Calculated properties

Compound	Case	Functional	Remark	IR band intensity per simulation cell (electric field along the surface normal) [km/mol]
H/Si(001)-(2×1)	band of the twist of BH2 bonded to two Si (one mode per cell) at the reacting site after the step BH3(g) + H* → BH2* + H2(g) (at a surface Si atom), 2.4 nm² per periodic cell	r2SCAN+rVV10	not checked against measurements; this method's intensities are noisy on Si and Ge, and weak ones by twofold or more; the product may have lower forms	0.0